Y2AuSi2 (yttrium gold silicide) (P4/mbm) by DFT-LDA => density of states within about 0.2 eV of the Fermi level 0.562 states/eV per atom
LaNiCuSi2 (lanthanum nickel copper silicide), thin film exposing the (100) face, approximately 8 Å thick, indexed in the ordered unit cell, with Ag on the outermost Cu sites by HSE => density of states within about 0.2 eV of the Fermi level 0.396 states/eV per atom
intermetallic PtAl3 (Pnma), (100) facet, 6.8 Å thin film by GGA-PBEsol => density of states within about 0.2 eV of the Fermi level 0.196 states/eV per atom
intermetallic IrPt3 (Pm-3m) by HSE => density of states within about 0.2 eV of the Fermi level 0.989 states/eV per atom, mean Fermi velocity 4.970 10⁵ m/s
intermetallic Ir4Rh (R-3m), (10-11) facet, 4.7 Å thin film by vdW-DF-C09 => density of states within about 0.2 eV of the Fermi level 1.517 states/eV per atom
Ti2ZrMoTe8 (titanium zirconium molybdenum telluride) (P2/m), 2D form, layer number N = 1 by HSE (remark: not the ground state) => density of states within about 0.2 eV of the Fermi level 0.209 states/eV per atom, largest spin moment on one atom 2.138 μB
intermetallic Co3Cu4 (I4mm), (100) facet, 6.2 Å thin film by r²SCAN => density of states within about 0.2 eV of the Fermi level 0.588 states/eV per atom, spin polarisation near the Fermi level -50.43 %, largest spin moment on one atom 2.080 μB
intermetallic Sc4Pd2NiZn (R-3m), (11-20) facet, 4.6 Å thin film by GGA-PBEsol => density of states within about 0.2 eV of the Fermi level 0.990 states/eV per atom
intermetallic ScPtIn2 (Cmcm) by HSE => density of states within about 0.2 eV of the Fermi level 0.343 states/eV per atom
Sc3As2S (Immm), (010) facet, 8.0 Å thin film by r²SCAN => density of states within about 0.2 eV of the Fermi level 0.298 states/eV per atom
LaAuGe (lanthanum gold germanide) (P-6m2), (11-20) facet, 11.0 Å thin film by r²SCAN => density of states within about 0.2 eV of the Fermi level 0.544 states/eV per atom
intermetallic Zr2Ni7 (C2/m), (001) facet, 11.9 Å thin film by GGA-PBEsol => density of states within about 0.2 eV of the Fermi level 1.115 states/eV per atom
intermetallic Ba8Pt3Pd2 (C2/m), (110) facet, 7.6 Å thin film by BEEF-vdW => density of states within about 0.2 eV of the Fermi level 0.658 states/eV per atom
VGeSb (P4/nmm), (100) facet, 3.6 Å thin film by GGA-PBEsol => density of states within about 0.2 eV of the Fermi level 0.593 states/eV per atom, spin polarisation near the Fermi level 30.78 %, largest spin moment on one atom 1.667 μB
Ru2Co5, (0001) film, about 14 Å thick ({111} on the underlying cubic axes) by GGA-PBEsol => density of states within about 0.2 eV of the Fermi level 1.447 states/eV per atom, spin polarisation near the Fermi level -35.34 %, largest spin moment on one atom 1.725 μB
rocksalt RuH, (110) facet, 9.8 Å thin film by BLYP => density of states within about 0.2 eV of the Fermi level 0.791 states/eV per atom